Simulation summary

According to r2SCAN+rVV10//rev-vdW-DF2, Mo(NH3)(CO)2 on β-Mo2N(001) with both Mo and N atoms in the terminating layer (remark: the same calculation in rev-vdW-DF2 missed its lab check; the surface itself rearranges) has an E_f [Mo(s)/CH4(g)/H2O(g)/NH3(g)/H2(g) references] of 1.35 eV.
At the HSE06 level, an O vacancy near the interface of amorphous Al2O3 on amorphous InGaZn4O7 (2.2 Å into the amorphous InGaZn4O7 from interface 1, at a site bonded to 4 Zn) (remark: one site in one model; shallow levels aren't counted; a lower structure may be missing) shows an equilibrium trap charge state with E_F at E_v of a-InGaZn4O7 of 2 e and a stable defect charge for the Fermi level at the bottom of the conduction band of amorphous InGaZn4O7 of 0.00 e.
According to PBEsol, tetragonal P42/nmc HfO2 with Al substituting 6.25% of the cation sites and charge-compensating vacancies on 1.56% of the O sites (epitaxial constraint: polar phase (001), biaxial strain -3%, orientation of lowest energy for this phase, 1 SQS, Hf30Al2O63) (remark: the same calculation in r2SCAN+rVV10 missed its lab check; the tetragonal cell is distorted, and is tetragonal only on average) has a mean strain-clamped static permittivity, electronic plus ionic of 27.5, an out-of-plane static permittivity at constant strain, with the four-fold axis perpendicular to the film of 21.5, a minimum principal value of the static relative permittivity tensor at fixed strain of 20.6, a median principal value of the static relative permittivity tensor, constant strain of 30.5 and a greatest principal value of the static relative permittivity tensor at zero strain change of 31.2.
At the HSE06 level, a Mg-on-In substitution in bixbyite In2O3 in Ia-3, No. 206 (charge 0, spin 1/2, on the In site with 6 O at a mean 2.19 Å, about C2 symmetry, nucleus: In with 6 O at 2.17 to 2.23 Å, 2.23 Å from the atom with the most spin, mean of 2 alike) (remark: a lower, rearranged state exists; the isotropic part lacks core polarization) shows an A(¹¹⁵In) principal value (smallest in magnitude) of -60.4 MHz, an indium-115 hyperfine tensor eigenvalue with the second-largest absolute value of -60.9 MHz and an A(¹¹⁵In) principal value (largest in magnitude) of -65.3 MHz.
According to RPBE + Boltzmann transport, Li2AuIn in F-43m, No. 216 (remark: the same calculation in r2SCAN missed its lab check; the phonons aren't converged) has a resistivity due to electron-phonon scattering at 295 K of 12.3 μΩ-cm, a resistivity due to electron-phonon scattering at 373 K of 15.8 μΩ-cm and a resistivity due to electron-phonon scattering at 673 K of 28.8 μΩ-cm.
According to rev-vdW-DF2//r2SCAN+rVV10, restructured amorphous InGaZnO4 bearing OH groups, of which 0.9 per nm² have been replaced with fluorine (1.16 nm² surface cell) (remark: one patch of a glass that a learned potential made) has a surface-modification-induced change in vacuum level relative to the electrostatic potential at the slab center of 0.06 eV.
At the HISS + transition-state theory with r2SCAN prefactors level, interstitial H in amorphous Ga-Zn oxide (Ga:Zn = 1:1) (162-atom sample no. 5) (remark: a learned potential made the glass; the activation energy is too high, to judge by measurements) shows a log10 of the defect diffusion coefficient in cm²/s at 100 °C, with the Fermi level at the CBM and trapping at charge -1 of -22.5, a log10 of the defect diffusion coefficient in cm²/s at 200 °C, with the Fermi level at the CBM and trapping at charge -1 of -17.9, a log10 of the defect diffusion coefficient in cm²/s at 300 °C, with the Fermi level at the CBM and trapping at charge -1 of -14.8 and a log10 of the defect diffusion coefficient in cm²/s at 400 °C, with the Fermi level at the CBM and trapping at charge -1 of -12.6.
At the r2SCAN+rVV10 level, the reaction [C5H9O2]* + HfCp(NMe2)3 → NMe2* + [C5H9O2]Hf(C5H5)(NMe2)2* (HfCp(NMe2)3 = (cyclopentadienyl)tris(dimethylamido)hafnium) at a full inhibitor layer of pivalic acid (bound by tBuCOOH + OH* → C5H9O2* + H2O; 3.3 per nm²), less one molecule per cell, on amorphous HfO2 with 6.7 OH per 100 Å² of surface (1.19 nm² supercell) (remark: not checked against measurements; a product has no bond to the surface, and might desorb; one patch of a glass that a learned potential made) shows a reaction energy from the separated reactants to the adsorbed products of -0.85 eV.